Simulation summary

## Sn4Si9C (Cm), uniaxial strain ε = -0.8% along [001]
DFT (r2SCAN) results
a-axis length: 17.01 Å
lattice constant b: 3.916 Å
unit-cell parameter c: 9.732 Å
volumetric mass density: 4.063 g/cc
mean nearest-neighbour distance: 2.299 Å
d_min(C–first shell): 1.924 Å

## Sr3MoO6 (P21/c), ε_biax = +1% in the (100) plane
DFT (r2SCAN) results
a-axis length: 5.804 Å
lattice constant b: 6.139 Å
unit-cell parameter c: 10.28 Å
volumetric mass density: 5.064 g/cc
mean nearest-neighbour distance: 2.094 Å
d_min(O–first shell): 1.928 Å